First-principles data

| Compound | Case | Theory | Remark | Result |
|---|---|---|---|---|
| bare Co(0001) slab | C atom (in C2H5; bonded to 2 H and C, and to 3 Co of the surface) of the adsorbed product of the step ZnEt2 → ZnEt* + Et*, surface concentration Γ = 1.19 nm⁻² | RPBE ΔSCF on r²SCAN+rVV10 geometries | its lab check passed, but had no case like this; the product may have lower forms | core-level C 1s binding energy (from the Fermi level, calibrated to one measured line) 284.17 eV |
| OH/H-terminated Si(100)-(2×1) (one of each per dimer, all OH on the same side of the dimer row) | C atom (bonded to 3 H and B; one of 3 alike) of intact adsorbed BMe3, surface concentration Γ = 0.85 nm⁻² | r²SCAN ΔSCF on r²SCAN+rVV10 geometries | its lab check passed, but had no case like this; the surface is metastable, as it has a lower form | core-level C 1s binding energy (from the vacuum level of the adsorbate-free surface, calibrated to one measured line) 287.55 eV |
| clean m-HfO2(001) | C atom (bonded to 3 H and Si, and to Hf of the surface) of intact adsorbed SiMe3(NHSiMe3), surface concentration Γ = 0.95 nm⁻² | HSE06 ΔSCF on r²SCAN+rVV10 geometries | its lab check passed, but had no case like this; the surface is metastable, as it has a lower form; at best metastable, as a reacted form is lower; a bond of the surface opens | core-level C 1s binding energy (from the vacuum level of the adsorbate-free surface, calibrated to one measured line) 290.60 eV |
| bare Mo(110) slab | C atom (bonded to H and 2 C, and to 2 Mo of the surface; one of 3 alike) of intact adsorbed HfCp(NMe2)3, surface concentration Γ = 0.89 nm⁻² | PBEsol ΔSCF on r²SCAN+rVV10 geometries | its lab check passed, but had no case like this; partly dissociated, with a bond stretched by over 18% | core-level C 1s binding energy (from the Fermi level, calibrated to one measured line) 284.28 eV |
| clean m-ZrO2(-111) | C atom (bonded to 3 H and C; 2.3 Å above the adsorbate-free surface's top heavy atom) of intact adsorbed AlEt3, surface concentration Γ = 0.75 nm⁻² | PBEsol ΔSCF on r²SCAN+rVV10 geometries | its lab check passed, but had no case like this | core-level C 1s binding energy (from the vacuum level of the adsorbate-free surface, calibrated to one measured line) 289.21 eV |
| amorphous Al2O3 with 7.2 OH per nm² | C atom (in a molecule with no bond to the surface; bonded to 2 H, N and C; one of 2 alike) of intact adsorbed SiMe3(NEt2), coverage 0.90 per nm² | r²SCAN ΔSCF on r²SCAN+rVV10 geometries | its lab check passed, but had no case like this; one small patch, and a learned potential made the glass; the surface is metastable, as it has a lower form | core-level C 1s binding energy (from the vacuum level of the adsorbate-free surface, calibrated to one measured line) 290.73 eV |
| clean C54-TiSi2(001) slab | C atom (in C5H5; bonded to H and 2 C, and to Ti of the surface; one of 5 alike) of reacted TiCp(NMe2)3 (split into C6H18N3Ti (on Si and Ti) and C5H5 (on Ti)), surface concentration Γ = 0.64 nm⁻² | r²SCAN ΔSCF on r²SCAN+rVV10 geometries | its lab check passed, but had no case like this; the thin slab distorts; the surface is metastable, as it has a lower form; other products may be lower | core-level C 1s binding energy (from the Fermi level, calibrated to one measured line) 284.45 eV |
| α-cristobalite SiO2(101) with 4.9 single silanols per nm² | C atom (in a molecule with no bond to the surface; bonded to 2 C and 2 Co) of intact adsorbed dicobalt hexacarbonyl tert-butylacetylene, coverage 0.61 per nm² | r²SCAN ΔSCF on r²SCAN+rVV10 geometries | its lab check passed, but had no case like this | core-level C 1s binding energy (from the vacuum level of the adsorbate-free surface, calibrated to one measured line) 289.94 eV |
| bare (100) face of diamond, reconstructed 2×1 with symmetric dimers | C atom (in C2H6ClSi; bonded to 3 H and Si; one of 2 alike) of reacted SiMe3Cl (split into C2H6ClSi (on C) and CH3 (on C)), surface concentration Γ = 0.99 nm⁻² | r²SCAN ΔSCF on r²SCAN+rVV10 geometries | its lab check passed, but had no case like this; other products may be lower | core-level C 1s binding energy (from the vacuum level of the adsorbate-free surface, calibrated to one measured line) 289.43 eV; core-level C 1s binding-energy shift (relative to the substrate's own line) -1.52 eV; initial-state part of the C 1s shift (relative to the substrate's own line) -2.28 eV; final-state (screening) part of the C 1s shift (relative to the substrate's own line) 0.76 eV |
| bare (101) surface of anatase TiO2 | C atom (bonded to 3 H and Si; one of 3 alike) of intact adsorbed SiMe3(NMe2), surface concentration Γ = 0.86 nm⁻² | r²SCAN ΔSCF on r²SCAN+rVV10 geometries | its lab check passed, but had no case like this | core-level C 1s binding energy (from the vacuum level of the adsorbate-free surface, calibrated to one measured line) 289.82 eV |
| bare Ru(0001) slab | C atom (bonded to H, 2 C and Pt) of intact adsorbed Pt(MeCp)Me3, surface concentration Γ = 0.99 nm⁻² | PBEsol ΔSCF on r²SCAN+rVV10 geometries | its lab check passed, but had no case like this; partly dissociated, with a bond stretched by over 18%; at best metastable, as a reacted form is lower | core-level C 1s binding energy (from the Fermi level, calibrated to one measured line) 284.00 eV |
| clean (10-10) surface of AlN | C atom (bonded to O and 2 C) of intact adsorbed hexafluoroacetylacetone (enol), surface concentration Γ = 1.08 nm⁻² | PBEsol ΔSCF on r²SCAN+rVV10 geometries | its lab check passed, but had no case like this; at best metastable, as a reacted form is lower; less sure, as electrons probably drifted into a level that the hole pulls down | core-level C 1s binding energy (from the vacuum level of the adsorbate-free surface, calibrated to one measured line) 291.78 eV |
| hydroxylated bixbyite In2O3(111), with 3.4 bridging OH per nm² | C atom (in C2H3O2; bonded to 2 O and C) of the adsorbed product of the step OH* + AcOH → OAc* + H2O, coverage 0.56 per nm² | PBEsol ΔSCF on r²SCAN+rVV10 geometries | the product may have lower forms; less sure, as electrons probably drifted into a level that the hole pulls down | core-level C 1s binding energy (from the vacuum level of the adsorbate-free surface, calibrated to one measured line) 292.84 eV |
| bare β-Si3N4(0001) | C atom (bonded to 3 H and C; C-C 1.52 Å) of intact adsorbed Ru(EtCp)2, coverage 0.67 per nm² | PBEsol ΔSCF on r²SCAN+rVV10 geometries | its lab check passed, but had no case like this; the surface is metastable, as it has a lower form; partly dissociated, with a bond stretched by over 18% | core-level C 1s binding energy (from the vacuum level of the adsorbate-free surface, calibrated to one measured line) 291.49 eV |
| bare Rh(111) | C atom (bonded to H, 2 C and Ru; C-C 1.49 to 1.50 Å, C-Ru 2.16 Å) of intact adsorbed RuCp2, coverage 1.01 per nm² | r²SCAN ΔSCF on r²SCAN+rVV10 geometries | its lab check passed, but had no case like this; partly dissociated, with a bond stretched by over 18%; at best metastable, as a reacted form is lower | core-level C 1s binding energy (from the Fermi level, calibrated to one measured line) 283.63 eV |
| bare Ge(100), with buckled dimers (p(2×2)) | C atom (in C6H18N3Zr; bonded to 3 H and N; C-N 1.45 Å; one of 5 alike) of the adsorbed product of the step Zr(NMe2)4 → Zr(NMe2)3* + NMe2*, coverage 0.78 per nm² | HSE06 ΔSCF on r²SCAN+rVV10 geometries | its lab check passed, but had no case like this; the product may have lower forms | core-level C 1s binding energy (from the vacuum level of the adsorbate-free surface, calibrated to one measured line) 291.11 eV |
| bare Cu(111) slab | C atom (bonded to 3 H and C; one of 2 alike) of intact adsorbed ZnEt2, surface concentration Γ = 0.67 nm⁻² | r²SCAN ΔSCF on r²SCAN+rVV10 geometries | its lab check passed, but had no case like this; at best metastable, as a reacted form is lower | core-level C 1s binding energy (from the Fermi level, calibrated to one measured line) 284.08 eV |
| clean (100) surface of MgO | C atom (in a molecule with no bond to the surface; bonded to 2 H and 2 C; one of 2 alike) of intact adsorbed Ru(EtCp)2, surface concentration Γ = 0.71 nm⁻² | r²SCAN ΔSCF on r²SCAN+rVV10 geometries | its lab check passed, but had no case like this | core-level C 1s binding energy (from the vacuum level of the adsorbate-free surface, calibrated to one measured line) 289.86 eV |
| clean (110) surface of GaAs | C atom (bonded to 3 H and Pt; C-Pt 2.06 Å; one of 2 alike) of intact adsorbed Pt(MeCp)Me3, surface concentration Γ = 0.74 nm⁻² | PBEsol ΔSCF on r²SCAN+rVV10 geometries | its lab check passed, but had no case like this; partly dissociated, with a bond stretched by over 18%; a charge-transfer final state, so the main line may lie higher | core-level C 1s binding energy (from the vacuum level of the adsorbate-free surface, calibrated to one measured line) 288.47 eV |
| bare (010) surface of NiSi (space group Pnma, b < a and b < c) | C atom (bonded to 3 H and N; one of 6 alike) of intact adsorbed HfCp(NMe2)3, surface concentration Γ = 0.44 nm⁻² | PBEsol ΔSCF on r²SCAN+rVV10 geometries | its lab check passed, but had no case like this; the thin slab distorts; the surface is metastable, as it has a lower form | core-level C 1s binding energy (from the Fermi level, calibrated to one measured line) 285.73 eV |
| bare Ta(110) | C atom (in CH3; bonded to 3 H, and to 3 Ta of the surface; one of 2 alike) of reacted GaMe3 (split into CH3Ga (on Ta) and 2 × CH3 (on Ta)), coverage 0.81 per nm² | RPBE ΔSCF on r²SCAN+rVV10 geometries | its lab check passed, but had no case like this; other products may be lower | core-level C 1s binding energy (from the Fermi level, calibrated to one measured line) 284.32 eV |
| fluorinated wurtzite ZnO(10-10) with 11.9 F per nm² | C atom (bonded to H and 2 C; one of 5 alike) of intact adsorbed aniline, surface concentration Γ = 0.75 nm⁻² | r²SCAN ΔSCF on r²SCAN+rVV10 geometries | its lab check passed, but had no case like this; the surface is metastable, as it has a lower form; a bond of the surface opens | core-level C 1s binding energy (from the vacuum level of the adsorbate-free surface, calibrated to one measured line) 290.79 eV |
| bare Al(111) slab | C atom (bonded to 2 O, and to Al of the surface) of intact adsorbed CO2, surface concentration Γ = 0.91 nm⁻² | PBEsol ΔSCF on r²SCAN+rVV10 geometries | its lab check passed, but had no case like this; at best metastable, as a reacted form is lower | core-level C 1s binding energy (from the Fermi level, calibrated to one measured line) 286.01 eV |
| clean (110) surface of InAs | C atom (in CH3; bonded to 3 H, and to In of the surface) of the adsorbed product of the step AlMe3 → AlMe2* + Me*, surface concentration Γ = 0.64 nm⁻² | PBEsol ΔSCF on r²SCAN+rVV10 geometries | its lab check passed, but had no case like this; the product may have lower forms | core-level C 1s binding energy (from the vacuum level of the adsorbate-free surface, calibrated to one measured line) 287.81 eV |